{"formula": "Ba2MnPuS5", "sg": "Cmc2_1", "xc": "r2SCAN+rVV10", "electron effective mass along a [m_e]": 37, "electron effective mass along [001] [m_e]": 47}
{"formula": "CaZrTi2O7", "sg": "P-1", "xc": "r²SCAN", "effective mass of electrons at an angle of 8° to the normal of the (100) plane [m_e]": 4.7, "effective electron mass along a direction 6° from [010] [m_e]": 6.5}